DFT results

HSE06 on r²SCAN geometries predicts that a Ga atom (bonded to 4 O; 3.95 Å from the defect) at an O vacancy holding two H (charge +2; as one H on metal and a hydroxyl; the missing O was bonded to 1 Ga and 2 Zn; nearest metals Ga at 1.8 Å, Zn at 2.5 Å, Zn at 2.8 Å, In at 3.1 Å and Ga at 3.7 Å) in low-density amorphous InGaZnO4 (4.75 g/cm³) (remark: such values missed their lab check; a learned potential made the glass) has a quadrupole coupling C_Q of ⁷¹Ga of -17.1 MHz.